With r2SCAN meta-GGA, we obtain for InMg8Pt2 in C2/m, monoclinic a resistivity times mean free path along worst axis of 20.2 ×10⁻¹⁶ Ω m².

With r2SCAN+rVV10, we obtain for C3H2CuN7 in P2_1/c, monoclinic an electron mass (along a) of 3.3 m_e, an electron mass (normal to the ab plane) of 12 m_e and an electron mass (along b) of 13 m_e.

With r2SCAN+U, we obtain for F9MnRb3Zn2 in P-3m1, trigonal an electrons per atom (filled shells, Rb 4p) of 6.0, a band centre from the valence band top (filled shells, Rb 4p) of -9.17 eV, an electrons per atom (filled shells, Zn 3d) of 10, a band centre from the valence band top (filled shells, Zn 3d) of -4.68 eV, an electrons per atom (filled shells, Mn 3d) of 5.1 and a band centre from the valence band top (filled shells, Mn 3d) of -1.81 eV.

With r2SCAN+rVV10, we obtain for Sr4SbAt5 in C2/m a mean Bader basin volume (Sr) of 21.3 Å³, a mean Bader basin volume (Sb) of 57.2 Å³ and a mean Bader basin volume (At) of 61.2 Å³.